crystal	space group	case	method	remark	result
lanthanum scandium tin nitride (La2Sc2Sn2N)	I4/mmm, tetragonal	at the lattice parameters of La2Sc2Ge2N	HSE06	-	DOS within ~0.2 eV of E_F 0.528 states/eV per atom
intermetallic CoRh2Pt	I-4m2, tetragonal	-	AM05	-	DOS within ~0.2 eV of E_F 1.464 states/eV per atom; mean carrier speed at the Fermi energy 2.934 10⁵ m/s; spin polarization P close to the Fermi level -17.86 %; largest local magnetic moment (spin contribution) 1.836 μB
GeSn4C	Cm, monoclinic	-	LDA	-	DOS within ~0.2 eV of E_F 0.146 states/eV per atom
intermetallic Sc2Ag3	I4/mmm, tetragonal	at p = 2.5 GPa	optB88-vdW	-	DOS within ~0.2 eV of E_F 0.716 states/eV per atom
Pb2SnGeP4	I-4, tetragonal	at the lattice parameters of Cd2SnGeP4	PBEsol	-	DOS within ~0.2 eV of E_F 0.401 states/eV per atom
intermetallic LaGa3Al4	P4/mmm, tetragonal	-	vdW-DF-cx	-	DOS within ~0.2 eV of E_F 0.415 states/eV per atom
intermetallic ZrPdIn5	P4/mmm, tetragonal	-	WC	-	DOS within ~0.2 eV of E_F 0.449 states/eV per atom
SnReS2Se2	P-6m2, hexagonal	-	SCAN+rVV10	-	DOS within ~0.2 eV of E_F 0.385 states/eV per atom
intermetallic NbCoMo4	Cmm2, orthorhombic	at the lattice parameters of NbWMo4	optB88-vdW	-	DOS within ~0.2 eV of E_F 1.019 states/eV per atom; spin polarization P close to the Fermi level -24.41 %; largest local magnetic moment (spin contribution) 1.165 μB
HfAl2	P6/mmm	-	TM	-	DOS within ~0.2 eV of E_F 0.422 states/eV per atom; mean carrier speed at the Fermi energy 6.340 10⁵ m/s
Zr2S2SeTe	P3m1, trigonal	-	LDA+SOC	-	DOS within ~0.2 eV of E_F 0.229 states/eV per atom
Ti3STe5	P3m1, trigonal	at the lattice parameters of Hf3STe5	r²SCAN+rVV10	-	DOS within ~0.2 eV of E_F 0.449 states/eV per atom
titanium indium boride (Ti2InB6)	R-3m, rhombohedral	-	SCAN	-	DOS within ~0.2 eV of E_F 0.195 states/eV per atom
MnCo2Zn4	R-3m	-	PBEsol	-	DOS within ~0.2 eV of E_F 0.475 states/eV per atom; spin polarization P close to the Fermi level 15.30 %; largest local magnetic moment (spin contribution) 2.900 μB
VW2CN2	C2, monoclinic	-	r²SCAN+D3(BJ)-ATM	-	DOS within ~0.2 eV of E_F 0.343 states/eV per atom
silver zinc gallium selenide (AgZnGaSe3)	Cm, monoclinic	-	vdW-DF-cx	-	DOS within ~0.2 eV of E_F 0.029 states/eV per atom
In2SSeTe	P21/m, monoclinic	-	rVV10	-	DOS within ~0.2 eV of E_F 0.148 states/eV per atom
intermetallic MoCuZn2	P4/mmm, tetragonal	-	HISS	-	DOS within ~0.2 eV of E_F 0.229 states/eV per atom; mean carrier speed at the Fermi energy 9.388 10⁵ m/s
face-centered cubic Ag	-	+1.6% axial strain along [111] at fixed cross-section	HSE06	-	DOS within ~0.2 eV of E_F 0.236 states/eV per atom; mean carrier speed at the Fermi energy 16.13 10⁵ m/s
intermetallic TaV5	Cmmm, orthorhombic	at the lattice parameters of TaW5	MS1	-	DOS within ~0.2 eV of E_F 2.008 states/eV per atom
intermetallic YAu2Al	Fm-3m, cubic	at the lattice parameters of YAu2In	PBEsol	-	DOS within ~0.2 eV of E_F 0.442 states/eV per atom; mean carrier speed at the Fermi energy 7.846 10⁵ m/s
intermetallic Cr2Mn3Al	P4/mmm, tetragonal	-	HSEsol	-	DOS within ~0.2 eV of E_F 0.222 states/eV per atom; VRH shear modulus G 184.1 GPa; isotropic Young's modulus in the Voigt–Reuss–Hill (VRH) scheme 452.6 GPa; stiffness matrix element C11 580.3 GPa; stiffness matrix element C12 136.4 GPa; stiffness matrix element C13 142.9 GPa
intermetallic ScNbRu4	F-43m, cubic	at the lattice parameters of ScNbCo4	r²SCAN+rVV10	-	DOS within ~0.2 eV of E_F 0.907 states/eV per atom
1T-VSe2	P-3m1	-	LDA (VWN)	-	DOS within ~0.2 eV of E_F 0.735 states/eV per atom; mean carrier speed at the Fermi energy 2.816 10⁵ m/s; spin polarization P close to the Fermi level 0.91 %; largest local magnetic moment (spin contribution) 0.466 μB
V2Fe	Fddd	-	TM	-	DOS within ~0.2 eV of E_F 0.848 states/eV per atom
TaPt3Zn2	P4/mmm	-	r²SCAN+D3(BJ)-ATM	-	DOS within ~0.2 eV of E_F 0.341 states/eV per atom
chromium tantalum fluoride (CrTaF6)	Fm-3m, cubic	-	r²SCAN	doubtful: two programs disagree under PBEsol	DOS within ~0.2 eV of E_F 1.201 states/eV per atom; spin polarization P close to the Fermi level 99.84 %
MoSi2-type Ti2Pd	I4/mmm, tetragonal	+0.75% biaxial strain parallel to (110)	vdW-DF3-opt2	-	DOS within ~0.2 eV of E_F 0.648 states/eV per atom; mean carrier speed at the Fermi energy 4.016 10⁵ m/s; E(ε) − E(0) 1.341 meV per atom; mean in-plane normal stress in the tension-positive convention 1.720 GPa
intermetallic Ag2InAuSn2	P-4m2, tetragonal	-	HSE06	-	DOS within ~0.2 eV of E_F 0.336 states/eV per atom
ruthenium gallium germanide (RuGaGe)	F-43m, cubic	-	HSE06	-	DOS within ~0.2 eV of E_F 0.468 states/eV per atom; mean carrier speed at the Fermi energy 8.436 10⁵ m/s; VRH shear modulus G 20.13 GPa; isotropic Young's modulus in the Voigt–Reuss–Hill (VRH) scheme 57.74 GPa; stiffness matrix element C11 164.5 GPa; stiffness matrix element C12 137.4 GPa
ScRhNi2	P4/mmm	-	r²SCAN+rVV10	-	DOS within ~0.2 eV of E_F 0.692 states/eV per atom; mean carrier speed at the Fermi energy 3.620 10⁵ m/s; spin polarization P close to the Fermi level -33.98 %; largest local magnetic moment (spin contribution) 0.540 μB
WNbCSn	P-3m1, trigonal	-	LDA	-	DOS within ~0.2 eV of E_F 0.559 states/eV per atom